Relaxed structures from a DFT study of these cases:
- MoCl5 adsorbed on a full inhibitor layer of aniline (bound by aniline → C6H6N* + ½ H2; 3.5 per nm²) on W(110), with half a layer of O in threefold hollows (2×1)
- the reaction MoCl5 → MoCl4* + Cl* at a full inhibitor layer of aniline (bound by aniline → C6H6N* + ½ H2; 3.5 per nm²) on W(110), with half a layer of O in threefold hollows (2×1)
- the reaction [C6H6N]* + MoCl5 → Cl* + [C6H6N]MoCl4 at a full inhibitor layer of aniline (bound by aniline → C6H6N* + ½ H2; 3.5 per nm²) on W(110), with half a layer of O in threefold hollows (2×1)
- MoCl5 adsorbed on a full inhibitor layer of aniline (bound by aniline → C6H6N* + ½ H2; 3.5 per nm²), less one molecule per cell, on W(110), with half a layer of O in threefold hollows (2×1)
- the reaction MoCl5 → MoCl4* + Cl* at a full inhibitor layer of aniline (bound by aniline → C6H6N* + ½ H2; 3.5 per nm²), less one molecule per cell, on W(110), with half a layer of O in threefold hollows (2×1)

They can include metastable forms and reference structures, such as a clean host or a free molecule. Learned potentials proposed many of the starting structures, and made any amorphous part.

A slab (C36Cl5H36MoN6O12W96, net moment 1.6 μB), relaxed in r2SCAN+rVV10 with the first 48 atoms held:
192
Lattice="13.7798 0 0 -3.9889 12.308 0 0 0 30" pbc="T T F"
W 4.714 0.513 6
W 11.604 0.513 6
W 0.363 1.538 6
W 7.253 1.538 6
W 2.901 2.564 6
W 9.791 2.564 6
W 5.439 3.59 6
W 12.329 3.59 6
W 1.088 4.615 6
W 7.978 4.615 6
W 3.626 5.641 6
W 10.516 5.641 6
W -0.725 6.667 6
W 6.165 6.667 6
W 1.813 7.692 6
W 8.703 7.692 6
W -2.538 8.718 6
W 4.351 8.718 6
W 0 9.744 6
W 6.89 9.744 6
W 2.538 10.77 6
W 9.428 10.77 6
W -1.813 11.795 6
W 5.077 11.795 6
W 0 0 8.235
W 6.89 0 8.235
W 2.538 1.026 8.235
W 9.428 1.026 8.235
W 5.077 2.051 8.235
W 11.967 2.051 8.235
W 0.725 3.077 8.235
W 7.615 3.077 8.235
W 3.264 4.103 8.235
W 10.154 4.103 8.235
W -1.088 5.128 8.235
W 5.802 5.128 8.235
W 1.45 6.154 8.235
W 8.34 6.154 8.235
W 3.989 7.18 8.235
W 10.879 7.18 8.235
W -0.363 8.205 8.235
W 6.527 8.205 8.235
W 2.176 9.231 8.235
W 9.066 9.231 8.235
W -2.176 10.257 8.235
W 4.714 10.257 8.235
W 0.363 11.282 8.235
W 7.253 11.282 8.235
W 4.715 0.513 10.47
W 11.605 0.513 10.469
W 0.355 1.529 10.49
W 7.245 1.528 10.489
W 2.878 2.564 10.456
W 9.769 2.563 10.455
W 5.426 3.595 10.488
W 12.317 3.595 10.489
W 1.089 4.616 10.469
W 7.979 4.616 10.467
W 3.619 5.632 10.489
W 10.51 5.631 10.49
W -0.747 6.666 10.457
W 6.142 6.667 10.455
W 1.8 7.698 10.49
W 8.69 7.698 10.489
W -2.537 8.718 10.469
W 4.352 8.719 10.468
W -0.007 9.734 10.49
W 6.883 9.734 10.49
W 2.515 10.769 10.457
W 9.406 10.768 10.456
W -1.826 11.8 10.489
W 5.064 11.8 10.49
W 4.961 2.164 12.616
W 11.851 2.164 12.615
W 1.336 6.266 12.616
W 8.224 6.268 12.613
W -2.292 10.368 12.615
W 4.597 10.37 12.614
W 2.565 1.012 12.682
W 9.454 1.015 12.685
W 0.778 3.066 12.749
W 7.665 3.063 12.74
W -1.06 5.116 12.686
W 5.827 5.119 12.68
W 4.039 7.17 12.746
W 10.93 7.167 12.747
W 2.201 9.22 12.684
W 9.091 9.22 12.684
W 0.414 11.271 12.749
W 7.301 11.27 12.747
W 6.801 0.015 12.757
W 13.688 0.01 12.754
W 3.173 4.12 12.755
W 10.065 4.117 12.751
W -0.452 8.219 12.757
W 6.438 8.22 12.754
O 0.966 1.319 13.871
O 7.861 1.327 13.881
O -0.894 3.412 13.858
O 6.001 3.419 13.851
O 4.235 5.431 13.88
O 11.122 5.424 13.877
O 2.371 7.519 13.858
O 9.259 7.518 13.858
O 0.606 9.528 13.882
O 7.496 9.528 13.879
O -1.258 11.621 13.858
O 5.632 11.62 13.858
N 1.917 3.856 14.482
N 8.786 3.889 14.462
N -1.717 7.965 14.481
N 5.169 7.977 14.48
N 1.546 12.074 14.481
N 8.433 12.075 14.481
H 4.948 0.531 14.824
H 11.831 0.529 14.822
H 1.322 4.603 14.849
H 8.184 4.651 14.786
H -2.311 8.725 14.822
H 4.573 8.739 14.812
H 11.261 3.309 15.387
H 4.428 3.458 15.378
H 0.754 7.301 15.359
H 7.639 7.33 15.372
H -2.877 11.438 15.378
H 4.023 11.463 15.382
C 2.331 3.043 15.596
C 9.132 3.115 15.621
C -1.375 7.159 15.619
C 5.509 7.184 15.627
C 1.894 11.279 15.625
C 8.773 11.267 15.62
C 10.461 2.84 15.944
C 3.683 2.869 15.893
C -0.051 6.831 15.909
C 6.834 6.869 15.929
C 3.223 10.987 15.934
C 10.099 10.955 15.92
H 0.319 2.538 16.14
H 7.081 2.852 16.172
H 10.355 6.939 16.203
H 3.458 6.961 16.208
H -0.155 11.019 16.192
H 6.723 11.024 16.191
C 1.369 2.388 16.366
C 8.109 2.626 16.434
C 4.484 6.705 16.447
C 11.381 6.672 16.435
C 0.874 10.777 16.436
C 7.75 10.763 16.424
C 4.069 1.997 16.911
C 10.756 2.045 17.049
C 0.237 5.972 16.97
C 7.123 6.03 17.005
C 10.39 10.095 16.978
C 3.52 10.151 17.009
H 5.123 1.878 17.142
H 1.27 5.725 17.198
H 8.156 5.792 17.236
H -2.355 9.87 17.217
H 4.556 9.933 17.247
H 11.789 1.857 17.321
C 1.763 1.518 17.372
C 8.412 1.841 17.537
C 11.677 5.828 17.495
C 4.78 5.88 17.522
C 8.048 9.91 17.475
C 1.178 9.957 17.511
C 3.112 1.307 17.641
C 9.367 9.556 17.745
C 9.736 1.535 17.841
C -0.785 5.457 17.756
C 6.099 5.522 17.793
C 2.501 9.622 17.79
H 1.015 0.986 17.945
H 10.882 5.434 18.117
H 3.978 5.494 18.14
H 7.247 9.511 18.087
H 0.379 9.563 18.129
H 7.612 1.456 18.159
H 3.402 0.633 18.438
H -0.567 4.79 18.58
H 6.326 4.865 18.624
H 9.597 8.891 18.569
H 2.734 8.971 18.624
H 9.98 0.936 18.709
Cl 12.729 0.286 19.521
Cl 1.271 3.494 20.172
Cl 11.835 3.232 20.486
Mo -0.09 1.83 20.889
Cl 1.784 0.418 21.027
Cl -0.517 1.691 23.068

A slab (C36Cl5H36MoN6O12W96, net moment 1.6 μB), relaxed in r2SCAN+rVV10 with the first 48 atoms held:
192
Lattice="13.7798 0 0 -3.9889 12.308 0 0 0 30" pbc="T T F"
W 4.714 0.513 6
W 11.604 0.513 6
W 0.363 1.538 6
W 7.253 1.538 6
W 2.901 2.564 6
W 9.791 2.564 6
W 5.439 3.59 6
W 12.329 3.59 6
W 1.088 4.615 6
W 7.978 4.615 6
W 3.626 5.641 6
W 10.516 5.641 6
W -0.725 6.667 6
W 6.165 6.667 6
W 1.813 7.692 6
W 8.703 7.692 6
W -2.538 8.718 6
W 4.351 8.718 6
W 0 9.744 6
W 6.89 9.744 6
W 2.538 10.77 6
W 9.428 10.77 6
W -1.813 11.795 6
W 5.077 11.795 6
W 0 0 8.235
W 6.89 0 8.235
W 2.538 1.026 8.235
W 9.428 1.026 8.235
W 5.077 2.051 8.235
W 11.967 2.051 8.235
W 0.725 3.077 8.235
W 7.615 3.077 8.235
W 3.264 4.103 8.235
W 10.154 4.103 8.235
W -1.088 5.128 8.235
W 5.802 5.128 8.235
W 1.45 6.154 8.235
W 8.34 6.154 8.235
W 3.989 7.18 8.235
W 10.879 7.18 8.235
W -0.363 8.205 8.235
W 6.527 8.205 8.235
W 2.176 9.231 8.235
W 9.066 9.231 8.235
W -2.176 10.257 8.235
W 4.714 10.257 8.235
W 0.363 11.282 8.235
W 7.253 11.282 8.235
W 4.715 0.514 10.47
W 11.605 0.514 10.469
W 0.355 1.529 10.49
W 7.245 1.528 10.489
W 2.878 2.565 10.456
W 9.769 2.564 10.454
W 5.426 3.595 10.487
W 12.318 3.595 10.489
W 1.089 4.616 10.47
W 7.979 4.617 10.467
W 3.619 5.632 10.49
W 10.509 5.631 10.49
W -0.747 6.666 10.456
W 6.142 6.668 10.455
W 1.801 7.698 10.489
W 8.69 7.698 10.488
W -2.537 8.719 10.469
W 4.352 8.72 10.468
W -0.007 9.734 10.491
W 6.882 9.734 10.489
W 2.515 10.77 10.456
W 9.405 10.769 10.455
W -1.825 11.8 10.488
W 5.064 11.801 10.489
W 4.96 2.166 12.615
W 11.849 2.167 12.614
W 1.334 6.268 12.616
W 8.222 6.27 12.612
W -2.294 10.37 12.613
W 4.596 10.373 12.613
W 2.564 1.014 12.681
W 9.453 1.017 12.684
W 7.664 3.064 12.74
W -1.06 5.118 12.686
W 5.825 5.121 12.68
W 4.039 7.172 12.746
W 10.928 7.168 12.746
W 2.2 9.222 12.684
W 9.09 9.221 12.684
W 7.3 11.271 12.747
W 6.801 0.016 12.759
W 13.689 0.009 12.754
W 0.778 3.067 12.751
W 3.174 4.119 12.758
W 10.067 4.118 12.751
W -0.451 8.219 12.756
W 6.438 8.221 12.756
W 0.414 11.273 12.751
O 0.964 1.319 13.87
O 7.859 1.331 13.883
O -0.895 3.414 13.859
O 6 3.421 13.851
O 4.232 5.435 13.88
O 11.121 5.428 13.879
O 2.369 7.521 13.858
O 9.258 7.52 13.857
O 0.604 9.53 13.882
O 7.494 9.531 13.881
O -1.259 11.623 13.858
O 5.631 11.623 13.858
N 1.916 3.857 14.484
N 8.782 3.9 14.456
N -1.721 7.976 14.475
N 5.167 7.985 14.477
N 1.543 12.08 14.48
N 8.43 12.082 14.477
H 4.952 0.542 14.823
H 11.833 0.544 14.812
H 8.183 4.667 14.775
H -2.314 8.74 14.809
H 4.576 8.752 14.806
H 1.329 4.609 14.853
H 11.259 3.375 15.412
H 4.428 3.526 15.397
H 0.748 7.315 15.364
H 7.636 7.346 15.381
H -2.883 11.446 15.386
H 4.024 11.526 15.403
C 2.342 3.045 15.597
C 9.132 3.138 15.626
C -1.382 7.18 15.623
C 5.505 7.198 15.63
C 1.899 11.288 15.626
C 8.766 11.283 15.623
C 3.697 2.912 15.904
C -0.059 6.856 15.92
C 6.829 6.889 15.939
C 3.231 11.032 15.948
C 10.09 10.972 15.931
C 10.462 2.9 15.968
H 0.343 2.475 16.124
H 7.079 2.83 16.148
H 3.452 6.973 16.203
H 10.345 6.968 16.2
H -0.149 10.973 16.171
H 6.713 11.047 16.187
C 1.396 2.356 16.355
C 8.108 2.635 16.429
C 4.478 6.722 16.449
C 11.37 6.705 16.441
C 0.884 10.759 16.425
C 7.739 10.789 16.428
C 4.102 2.047 16.92
C 0.225 6.015 16.997
C 7.116 6.059 17.023
C 10.376 10.126 17.002
C 3.539 10.203 17.027
C 10.76 2.132 17.092
H 5.157 1.963 17.162
H 1.257 5.772 17.232
H -2.37 9.905 17.249
H 8.149 5.827 17.261
H 4.578 10.015 17.276
C 1.809 1.492 17.359
H 11.794 1.975 17.381
C 8.415 1.874 17.548
C 4.772 5.906 17.532
C 11.664 5.88 17.516
C 1.198 9.945 17.503
C 8.032 9.948 17.491
C 3.162 1.322 17.637
C -0.8 5.514 17.788
C 6.091 5.555 17.812
C 2.526 9.647 17.797
C 9.35 9.598 17.772
H 1.073 0.937 17.926
C 9.742 1.609 17.877
H 10.866 5.496 18.143
H 0.403 9.527 18.11
H 7.228 9.558 18.105
H 7.615 1.478 18.164
H 3.968 5.523 18.15
H 3.466 0.654 18.434
H -0.584 4.863 18.626
H 9.576 8.946 18.607
H 2.768 9.002 18.632
H 6.316 4.907 18.65
H 9.989 1.032 18.76
Cl 12.754 0.342 19.528
Cl 1.317 3.539 20.104
Cl 11.882 3.291 20.512
Mo -0.033 1.888 20.871
Cl 1.835 0.467 20.993
Cl -0.412 1.77 23.061

A slab (C36Cl5H36MoN6O12W96, net moment 2 μB), relaxed in r2SCAN+rVV10 with the first 48 atoms held:
192
Lattice="13.7798 0 0 -3.9889 12.308 0 0 0 30" pbc="T T F"
W 4.714 0.513 6
W 11.604 0.513 6
W 0.363 1.538 6
W 7.253 1.538 6
W 2.901 2.564 6
W 9.791 2.564 6
W 5.439 3.59 6
W 12.329 3.59 6
W 1.088 4.615 6
W 7.978 4.615 6
W 3.626 5.641 6
W 10.516 5.641 6
W -0.725 6.667 6
W 6.165 6.667 6
W 1.813 7.692 6
W 8.703 7.692 6
W -2.538 8.718 6
W 4.351 8.718 6
W 0 9.744 6
W 6.89 9.744 6
W 2.538 10.77 6
W 9.428 10.77 6
W -1.813 11.795 6
W 5.077 11.795 6
W 0 0 8.235
W 6.89 0 8.235
W 2.538 1.026 8.235
W 9.428 1.026 8.235
W 5.077 2.051 8.235
W 11.967 2.051 8.235
W 0.725 3.077 8.235
W 7.615 3.077 8.235
W 3.264 4.103 8.235
W 10.154 4.103 8.235
W -1.088 5.128 8.235
W 5.802 5.128 8.235
W 1.45 6.154 8.235
W 8.34 6.154 8.235
W 3.989 7.18 8.235
W 10.879 7.18 8.235
W -0.363 8.205 8.235
W 6.527 8.205 8.235
W 2.176 9.231 8.235
W 9.066 9.231 8.235
W -2.176 10.257 8.235
W 4.714 10.257 8.235
W 0.363 11.282 8.235
W 7.253 11.282 8.235
W 9.768 2.57 10.449
W 6.139 6.664 10.447
W 2.507 10.778 10.448
W 4.702 0.508 10.478
W 11.606 0.513 10.468
W 0.35 1.52 10.492
W 7.238 1.537 10.485
W 2.871 2.561 10.464
W 5.423 3.592 10.488
W 12.314 3.59 10.487
W 1.084 4.618 10.492
W 7.978 4.62 10.469
W 3.602 5.632 10.494
W 10.517 5.635 10.49
W -0.739 6.654 10.461
W 1.817 7.696 10.474
W 8.687 7.694 10.475
W -2.546 8.72 10.47
W 4.354 8.717 10.457
W -0.021 9.743 10.506
W 6.879 9.735 10.479
W 9.409 10.771 10.468
W -1.827 11.792 10.512
W 5.061 11.803 10.48
W 4.941 2.17 12.628
W 11.832 2.179 12.592
W 8.21 6.282 12.597
W 4.598 10.38 12.593
W 6.801 0.033 12.732
W 2.525 0.994 12.664
W 9.451 1.036 12.67
W 7.66 3.082 12.741
W 5.819 5.12 12.679
W -1.082 5.158 12.746
W 1.367 6.281 12.672
W 4.041 7.171 12.724
W 10.883 7.168 12.718
W -0.428 8.23 12.657
W 2.201 9.228 12.657
W 9.008 9.234 12.661
W -2.375 10.265 12.719
W 7.272 11.297 12.74
W 0.759 3.056 12.76
W 3.193 4.104 12.764
W 10.068 4.134 12.776
W 6.428 8.226 12.751
W 0.405 11.28 12.812
W 9.711 12.297 12.778
O 5.601 11.639 13.847
O 7.856 1.334 13.861
O 0.952 1.352 13.882
O -0.917 3.38 13.876
O 5.994 3.414 13.864
O 4.233 5.438 13.887
O 11.054 5.5 13.914
O 9.257 7.547 13.851
O 2.435 7.575 13.857
O -1.963 8.595 13.909
O 0.642 9.511 13.862
O 7.467 9.55 13.888
N 5.137 8.028 14.445
N 1.932 3.846 14.457
N 8.795 3.864 14.488
N 1.611 12.206 14.479
N 8.343 12.15 14.454
Cl -1.271 11.509 14.612
H 4.977 0.681 14.693
H 11.778 0.674 14.682
H 4.495 8.779 14.707
H 1.372 4.644 14.758
H 8.213 4.634 14.822
Cl -0.019 6.216 14.802
H 3.936 10.939 15.151
H 11.222 3.013 15.337
H 7.548 7.272 15.444
H 4.392 3.577 15.55
C 9.09 3.043 15.622
C 5.403 7.3 15.65
C 2.277 3.215 15.701
C 8.583 11.518 15.735
C 2.045 11.748 15.763
H 0.737 0.067 15.949
C 10.388 2.619 15.906
H 6.618 10.667 15.857
C 6.695 6.932 16.02
H -2.128 8.041 16.039
C 3.259 11.097 15.977
H 0.221 2.829 16.163
H 7.035 2.985 16.23
C 3.593 3.172 16.158
H 3.32 7.253 16.171
H 10.688 5.589 16.344
C 7.563 10.802 16.365
C 9.778 11.746 16.407
C 8.043 2.652 16.459
C 1.242 2.773 16.527
C 4.322 6.963 16.467
H 4.298 0.267 16.724
Cl 1.079 8.597 16.888
C 1.247 12.053 16.869
C 10.626 1.768 16.985
N -2.12 8.051 17.06
H 11.64 1.451 17.206
C 6.889 6.193 17.185
C 3.649 10.733 17.259
C 3.863 2.693 17.436
C 10.527 5.872 17.38
H 4.596 10.224 17.399
C 8.287 1.814 17.535
H 7.894 5.921 17.478
C 4.525 6.235 17.629
C 7.763 10.288 17.637
C 9.975 11.23 17.684
C 9.576 1.351 17.791
C 1.522 2.29 17.796
H 4.887 2.687 17.793
C 10.876 7.165 17.808
H 9.782 3.972 17.989
C 5.811 5.833 17.984
H 6.972 9.721 18.116
C 1.653 11.714 18.149
H 7.462 1.49 18.157
H 3.672 5.966 18.241
Mo -0.615 7.946 18.246
H -2.866 11.415 18.196
C 2.835 2.247 18.257
C 10.038 4.972 18.305
C 8.968 10.5 18.301
H 0.711 1.955 18.431
C 2.851 11.038 18.353
H 9.759 0.676 18.619
Cl 0.189 5.85 18.649
H 5.974 5.257 18.887
H 1.016 11.962 18.989
C 10.672 7.53 19.154
H 3.051 1.882 19.254
H 9.108 10.109 19.301
H 10.828 8.56 19.447
H 3.155 10.752 19.353
C 9.886 5.317 19.653
Cl -0.492 9.597 19.832
C 10.194 6.595 20.074
H 9.52 4.579 20.356
H 10.054 6.888 21.107

A slab (C36Cl5H36MoN6O12W96, net moment 2 μB), relaxed in r2SCAN+rVV10 with the first 48 atoms held:
192
Lattice="13.7798 0 0 -3.9889 12.308 0 0 0 30" pbc="T T F"
W 4.714 0.513 6
W 11.604 0.513 6
W 0.363 1.538 6
W 7.253 1.538 6
W 2.901 2.564 6
W 9.791 2.564 6
W 5.439 3.59 6
W 12.329 3.59 6
W 1.088 4.615 6
W 7.978 4.615 6
W 3.626 5.641 6
W 10.516 5.641 6
W -0.725 6.667 6
W 6.165 6.667 6
W 1.813 7.692 6
W 8.703 7.692 6
W -2.538 8.718 6
W 4.351 8.718 6
W 0 9.744 6
W 6.89 9.744 6
W 2.538 10.77 6
W 9.428 10.77 6
W -1.813 11.795 6
W 5.077 11.795 6
W 0 0 8.235
W 6.89 0 8.235
W 2.538 1.026 8.235
W 9.428 1.026 8.235
W 5.077 2.051 8.235
W 11.967 2.051 8.235
W 0.725 3.077 8.235
W 7.615 3.077 8.235
W 3.264 4.103 8.235
W 10.154 4.103 8.235
W -1.088 5.128 8.235
W 5.802 5.128 8.235
W 1.45 6.154 8.235
W 8.34 6.154 8.235
W 3.989 7.18 8.235
W 10.879 7.18 8.235
W -0.363 8.205 8.235
W 6.527 8.205 8.235
W 2.176 9.231 8.235
W 9.066 9.231 8.235
W -2.176 10.257 8.235
W 4.714 10.257 8.235
W 0.363 11.282 8.235
W 7.253 11.282 8.235
W 2.882 2.572 10.448
W -0.755 6.665 10.449
W 9.406 10.775 10.446
W 4.714 0.509 10.462
W 11.6 0.512 10.468
W 0.356 1.533 10.484
W 7.248 1.525 10.494
W 9.763 2.573 10.453
W 5.428 3.587 10.48
W 12.314 3.594 10.484
W 1.084 4.621 10.469
W 7.972 4.616 10.487
W 3.632 5.637 10.493
W 10.494 5.635 10.495
W 6.16 6.665 10.468
W 1.791 7.705 10.474
W 8.691 7.701 10.491
W -2.533 8.718 10.46
W 4.357 8.732 10.471
W -0.009 9.733 10.48
W 6.865 9.745 10.523
W 2.531 10.771 10.469
W -1.825 11.804 10.484
W 5.071 11.807 10.499
W 4.955 2.175 12.583
W 11.848 2.162 12.609
W 1.289 6.266 12.6
W 3.96 7.111 12.629
W 9.092 9.213 12.646
W -2.293 10.374 12.61
W 13.7 0.033 12.73
W 2.556 1.026 12.676
W 9.453 0.994 12.673
W 0.769 3.063 12.741
W -1.081 5.112 12.676
W 5.813 5.144 12.732
W 8.266 6.261 12.651
W 10.935 7.181 12.748
W -0.446 8.222 12.749
W 2.172 9.216 12.664
W 0.389 11.274 12.728
W 7.654 3.047 12.766
W 3.179 4.114 12.764
W 10.067 4.095 12.767
W 6.378 8.239 12.796
W 4.594 10.301 12.757
W 7.321 11.288 12.779
W 2.815 12.304 12.756
O 2.401 7.511 13.842
O -1.286 11.626 13.849
O 0.974 1.345 13.889
O 7.855 1.302 13.877
O -0.899 3.404 13.86
O 5.972 3.369 13.881
O 11.124 5.424 13.888
O 4.168 5.487 13.882
O 9.312 7.562 13.864
O 7.53 9.528 13.87
O 0.61 9.552 13.883
O 5.662 11.692 13.894
N 1.46 12.169 14.423
N 8.823 3.8 14.489
N 1.865 3.974 14.458
N -1.704 7.997 14.455
N 5.046 8.987 14.485
N 8.483 12.103 14.496
H 4.842 0.661 14.622
H 4.194 8.439 14.587
H 1.248 4.764 14.66
Cl 6.866 6.325 14.734
H 11.964 0.622 14.815
H 8.285 4.592 14.833
H -2.251 8.802 14.771
H 4.119 2.66 15.226
H 9.203 9.527 15.281
H 11.28 3.359 15.531
H 0.733 8.061 15.619
C 9.259 11.664 15.621
C 9.157 3.041 15.665
C 2.184 3.436 15.736
C -1.287 7.321 15.665
H 6.714 10.852 15.657
C 1.668 11.543 15.7
H 3.811 11.711 15.666
C 5.468 9.113 15.847
C 9.606 10.332 15.876
C 3.375 2.764 16.006
H 10.55 6.488 16.007
H -0.444 11.309 16.031
H 7.097 2.647 16.101
C 10.478 2.885 16.084
C 0.007 7.475 16.165
C 2.943 11.38 16.226
H -0.312 1.38 16.294
C 6.311 10.118 16.332
C 8.12 2.512 16.435
C 11.549 6.606 16.403
H 4.292 7.397 16.401
C -0.095 0.341 16.512
C 0.547 11.174 16.451
H 0.36 4.197 16.582
C 1.287 3.67 16.784
C 4.945 8.189 16.757
C 10.382 10.011 16.987
H 10.638 8.975 17.172
C 10.751 2.184 17.258
C 3.657 2.319 17.293
C 0.338 6.934 17.403
H 4.59 1.8 17.483
C 3.092 10.854 17.506
C 0.632 0.005 17.642
C 8.402 1.809 17.595
H 11.775 2.092 17.599
C -1.894 6.07 17.639
Cl 8.454 7.32 17.573
C 6.602 10.205 17.686
C 0.711 10.631 17.714
Cl 5.469 4.962 17.83
H 1.341 7.075 17.789
H 4.085 10.769 17.925
C -2.999 10.992 17.882
C 9.719 1.635 18.007
H 7.261 10.996 18.026
C 1.596 3.267 18.073
C -0.609 6.239 18.146
C 5.222 8.291 18.121
H 7.59 1.4 18.184
H 11.134 5.531 18.206
C 1.986 10.471 18.249
H 0.939 0.785 18.323
C 2.781 2.584 18.335
H -0.162 10.327 18.279
C 6.049 9.312 18.595
H 4.676 7.658 18.816
H -2.428 10.731 18.765
H 9.936 1.098 18.924
H 0.9 3.483 18.877
Mo 6.97 6.262 18.882
H -0.348 5.834 19.116
H 2.114 10.058 19.243
H 3.021 2.268 19.343
Cl 8.38 4.623 19.568
H 6.243 9.41 19.655
Cl 6.403 6.959 20.962

A slab (C36Cl5H36MoN6O12W96, net moment 2 μB), relaxed in r2SCAN+rVV10 with the first 48 atoms held:
192
Lattice="13.7798 0 0 -3.9889 12.308 0 0 0 30" pbc="T T F"
W 4.714 0.513 6
W 11.604 0.513 6
W 0.363 1.538 6
W 7.253 1.538 6
W 2.901 2.564 6
W 9.791 2.564 6
W 5.439 3.59 6
W 12.329 3.59 6
W 1.088 4.615 6
W 7.978 4.615 6
W 3.626 5.641 6
W 10.516 5.641 6
W -0.725 6.667 6
W 6.165 6.667 6
W 1.813 7.692 6
W 8.703 7.692 6
W -2.538 8.718 6
W 4.351 8.718 6
W 0 9.744 6
W 6.89 9.744 6
W 2.538 10.77 6
W 9.428 10.77 6
W -1.813 11.795 6
W 5.077 11.795 6
W 0 0 8.235
W 6.89 0 8.235
W 2.538 1.026 8.235
W 9.428 1.026 8.235
W 5.077 2.051 8.235
W 11.967 2.051 8.235
W 0.725 3.077 8.235
W 7.615 3.077 8.235
W 3.264 4.103 8.235
W 10.154 4.103 8.235
W -1.088 5.128 8.235
W 5.802 5.128 8.235
W 1.45 6.154 8.235
W 8.34 6.154 8.235
W 3.989 7.18 8.235
W 10.879 7.18 8.235
W -0.363 8.205 8.235
W 6.527 8.205 8.235
W 2.176 9.231 8.235
W 9.066 9.231 8.235
W -2.176 10.257 8.235
W 4.714 10.257 8.235
W 0.363 11.282 8.235
W 7.253 11.282 8.235
W 2.884 2.572 10.448
W -0.756 6.665 10.447
W 9.404 10.776 10.443
W 4.717 0.508 10.463
W 11.599 0.515 10.467
W 0.354 1.534 10.485
W 7.247 1.527 10.493
W 9.763 2.576 10.454
W 5.429 3.587 10.485
W 12.314 3.595 10.487
W 1.084 4.619 10.471
W 7.972 4.615 10.488
W 3.632 5.636 10.497
W 10.495 5.633 10.492
W 6.16 6.664 10.471
W 1.792 7.704 10.472
W 8.689 7.701 10.489
W -2.534 8.72 10.458
W 4.357 8.73 10.472
W -0.01 9.733 10.484
W 6.863 9.745 10.517
W 2.53 10.769 10.468
W -1.824 11.803 10.481
W 5.071 11.809 10.496
W 4.956 2.172 12.59
W 11.845 2.17 12.613
W 1.288 6.268 12.594
W 8.27 6.258 12.648
W 3.959 7.108 12.639
W 9.084 9.22 12.642
W -2.296 10.38 12.607
W 13.695 0.033 12.725
W 2.554 1.021 12.664
W 9.451 0.996 12.67
W 0.771 3.064 12.747
W -1.078 5.12 12.679
W 5.811 5.138 12.737
W 10.928 7.183 12.734
W -0.448 8.225 12.749
W 2.167 9.212 12.662
W 0.393 11.284 12.739
W 7.659 3.048 12.777
W 3.183 4.098 12.772
W 10.065 4.106 12.771
W 6.374 8.234 12.798
W 4.594 10.299 12.755
W 7.309 11.279 12.77
W 2.82 12.291 12.756
O 2.393 7.505 13.844
O 0.965 1.336 13.881
O 7.853 1.296 13.872
O -0.9 3.41 13.859
O 5.971 3.365 13.885
O 11.126 5.446 13.893
O 4.164 5.479 13.888
O 9.313 7.572 13.854
O 0.606 9.545 13.882
O 7.526 9.535 13.869
O -1.287 11.627 13.853
O 5.659 11.695 13.89
N -1.751 8.055 14.433
N 1.5 12.123 14.444
N 8.826 3.796 14.501
N 1.87 3.931 14.496
N 5.024 8.993 14.469
N 8.448 12.146 14.47
H 4.165 8.457 14.58
H 4.974 0.665 14.679
H 1.333 4.778 14.686
Cl 6.892 6.376 14.721
H -2.329 8.861 14.694
H 11.895 0.656 14.759
H 8.293 4.58 14.869
H 3.265 1.662 15.165
H 9.208 9.61 15.328
H 11.271 3.912 15.587
C 9.187 11.749 15.634
C 9.295 3.072 15.663
C -1.414 7.427 15.691
H 0.633 8.081 15.687
H 6.606 10.896 15.708
C 1.703 11.457 15.706
H 3.847 11.598 15.681
C 2.185 3.42 15.769
C 5.482 9.071 15.83
C 9.557 10.434 15.933
C 2.931 2.261 16.003
H 10.367 6.708 15.994
H -0.41 11.207 16.011
H 7.391 2.167 16.067
C 10.603 3.248 16.116
C -0.139 7.557 16.235
C 2.975 11.266 16.232
H 13.281 1.482 16.273
H 4.402 7.269 16.301
C 6.298 10.079 16.337
C 8.415 2.277 16.4
C 11.358 6.796 16.424
C 0.578 11.071 16.44
C 13.535 0.459 16.522
H 1.104 5.023 16.707
C 5.046 8.054 16.689
C 1.718 4.146 16.877
Cl 5.299 4.45 16.9
C 10.276 10.16 17.093
C 3.244 1.875 17.293
C 11.027 2.622 17.284
H 10.533 9.133 17.322
H 3.808 0.965 17.454
C 8.859 1.629 17.545
C 0.115 7.078 17.517
C 3.117 10.697 17.496
H 12.032 2.804 17.647
C 0.438 0.173 17.692
C 11.626 6.3 17.692
C 6.694 10.044 17.669
C 0.73 10.508 17.697
H 1.102 7.217 17.945
H 4.109 10.565 17.908
C 10.165 1.794 17.99
C 5.447 8.024 18.015
H 7.337 10.834 18.041
C -3.168 11.175 17.98
H 8.171 1.004 18.099
C 2.042 3.774 18.163
H 10.838 5.806 18.248
C -0.885 6.446 18.246
C 2.002 10.318 18.23
H -0.15 10.204 18.253
H 0.683 0.979 18.372
C 2.844 2.646 18.391
C 6.285 9.017 18.512
H 5.11 7.22 18.658
H 10.498 1.299 18.895
H -2.632 10.949 18.894
Mo 5.304 3.674 19.002
H 1.679 4.361 18.999
H -0.684 6.077 19.246
H 2.124 9.881 19.214
H 2.983 2.27 19.399
Cl 5.74 1.501 19.454
H 6.61 8.99 19.544
Cl 7.352 4.495 19.56
Cl 4.142 4.828 20.563
